DFT results

formula & symmetry & theory & colour CIELAB (L*) & colour CIELAB (a*) & colour CIELAB (b*) & colour CIELAB (C*) \\
\hline
Ba3Pt2In3 & Cmcm & r²SCAN & 72 & 4 & 2 & 5 \\
monoclinic Nb2Ru3Zn2 & #12 & r²SCAN & 80 & 1 & -1 & 2 \\
tetragonal Ca2Sc4As3O2 & #139 & r²SCAN & 52 & 2 & -11 & 11 \\
monoclinic PtZn2Ga & #12 & r²SCAN & 77 & 0.00 & -2 & 2 \\
triclinic BaZnGa & #2 & r²SCAN & 74 & 3 & 0.00 & 3 \\
tetragonal RaLa2Mn2O7 & #139 & r2SCAN+U & 36 & 6 & -3 & 7 \\
monoclinic Ta3Nb7 & #12 & r²SCAN & 75 & 2 & -4 & 4 \\
monoclinic Sr3Pd4Sn2 & #12 & r²SCAN & 78 & 2 & 11 & 12 \\
tetragonal FePt2Be & #123 & r²SCAN & 79 & 1 & 0.00 & 1 \\
trigonal Y2IrPd3In2 & #156 & r²SCAN & 77 & 1 & 2 & 2 \\
cubic TiNiRhGa & #216 & r²SCAN & 74 & 6 & 0.00 & 6 \\
SnSbSe4 & P2/m & r2SCAN+rVV10 & 65 & -2 & -1 & 2 \\
tetragonal La2CuZn4Ge3 & #115 & r²SCAN & 79 & -2 & 2 & 2 \\
orthorhombic ThCoC2 & #38 & r²SCAN & 73 & 0.00 & 2 & 2 \\
tetragonal Ca2Au4Zn3Sn & #115 & r²SCAN & 89 & -2 & 2 & 3 \\
trigonal Cu10ZnAl6 & #162 & r²SCAN & 81 & -1 & -2 & 3 \\
cubic TaW & #221 & r²SCAN & 75 & 4 & 0.00 & 4 \\
tetragonal CaMg4Au5 & #123 & r²SCAN & 91 & 0.00 & -2 & 2 \\
tetragonal Sr2Pt4AuSn3 & #115 & r²SCAN & 77 & 1 & 3 & 3 \\
tetragonal La2Ag & #139 & r²SCAN & 82 & 1 & 5 & 5 \\
orthorhombic YPdGe2 & #63 & r²SCAN & 78 & -4 & 5 & 6 \\
cubic SrRh4Bi12 & #204 & r2SCAN+rVV10 & 82 & -1 & 2 & 2 \\
tetragonal Mg4CuAu5 & #123 & r²SCAN & 93 & 0.00 & 2 & 2 \\
tetragonal Mn3Co & #123 & r²SCAN & 79 & -1 & -2 & 2 \\